DFT results

Compound, Space group, Case, Functional, Calculated minimum direct band gap [eV]
rhombohedral Ba1 F8 Sr3, #166, -, PBEsol, 6.792
rhombohedral Br1 I1 In1 K1, #160, at 1.5 GPa, GLLB-SC, 4.273
Sr2PdO3, Immm, +0.75% biaxial strain in the (100) plane, HSE06@PBE, 2.140
TaSbO5, Pm, +1.6% biaxial strain in the (100) plane, GW (G0W0 from PBE), 3.584